DFT results

At the r2SCAN+D3(BJ) level, orthorhombic zirconium(IV) selenide (Pca2_1) shows a transverse speed of sound in a polycrystal of 2.490 km/s and an elastic Debye temperature of 291.4 K.
At the PET-MAD-S 1.6 (machine-learned potential) level, Hf2TaNbC4 (Imma) (Imma order with 62% unlike pairs) shows a transverse speed of sound in a polycrystal of 3.725 km/s and an elastic Debye temperature of 540.5 K.
At the AM05 level, NiCuZn2 (Pmmm) shows a transverse speed of sound in a polycrystal of 2.380 km/s and an elastic Debye temperature of 348.9 K.
At the DFT (PBE) level, SrCaHf2O6 (Cmmm) shows a transverse speed of sound in a polycrystal of 3.722 km/s and an elastic Debye temperature of 515.0 K.
According to DFT (PBE), orthorhombic WNb (Cmmm) has a transverse speed of sound in a polycrystal of 2.410 km/s and an elastic Debye temperature of 314.4 K.
At the DFT (PBEsol) level, HgP4 (P21/c) shows a transverse speed of sound in a polycrystal of 2.006 km/s and an elastic Debye temperature of 242.8 K.
According to MACE-MPA-0 (machine-learned potential), trigonal MgNiO2 (P-3m1) has a transverse speed of sound in a polycrystal of 4.627 km/s and an elastic Debye temperature of 716.9 K.
According to DFT (PBEsol), orthorhombic AlGa2N3 (Imm2) has a transverse speed of sound in a polycrystal of 4.585 km/s and an elastic Debye temperature of 680.8 K.
Experimentally, GaAs (F-43m) has a transverse speed of sound of 3.35 km/s (300 K). Experimentally, GaAs (cubic, F-43m) has a Debye temperature of 344 K. At the PET-MAD-S 1.6 (machine-learned potential) level, 2H-gallium monoarsenide shows a transverse speed of sound in a polycrystal of 2.768 km/s and an elastic Debye temperature of 322.1 K.
At the DFT (PBEsol) level, monoclinic Sc3GaAlN5 (Cm) shows a transverse speed of sound in a polycrystal of 5.353 km/s and an elastic Debye temperature of 811.6 K.
At the GFN1-xTB (tight binding) level, rhombohedral B5P3As2 (R3m) shows a transverse speed of sound in a polycrystal of 5.792 km/s and an elastic Debye temperature of 820.2 K.
According to MACE-MPA-0 (machine-learned potential), HfTaMoC3 (P-3m1) (P-3m1 order with 33% unlike pairs) has a transverse speed of sound in a polycrystal of 3.998 km/s and an elastic Debye temperature of 589.4 K.
According to DFT (PBE), cubic technetium mononitride (Pm-3m) has a transverse speed of sound in a polycrystal of 4.399 km/s and an elastic Debye temperature of 658.1 K.
According to DFT (PBE), NbP (Fm-3m) has a transverse speed of sound in a polycrystal of 3.694 km/s and an elastic Debye temperature of 483.8 K.
At the DFT (PBEsol) level, monoclinic GaInB2N4 (P2/m) shows a transverse speed of sound in a polycrystal of 2.954 km/s and an elastic Debye temperature of 443.5 K.
At the MACE-MPA-0 (machine-learned potential) level, triclinic MgCdZn2O4 (P1) shows a transverse speed of sound in a polycrystal of 2.332 km/s and an elastic Debye temperature of 324.6 K.